{"formula": "freestanding (110)-oriented rutile TiO2 (P42/mnm) film 6 cation layers thick", "case": "2×1 cell, bare, doped with 1 N for O and 1 F for O per 38 Å² cell, dopants in the middle layers", "xc": "r2SCAN+rVV10", "remark": "not checked against measurements", "mean number of cations bound to F": 3, "mean bond length of F [Å]": 2.100, "mean Bader charge of F [e]": -0.79, "mean number of cations bound to N": 3, "mean bond length of N [Å]": 1.890, "mean Bader charge of N [e]": -1.32}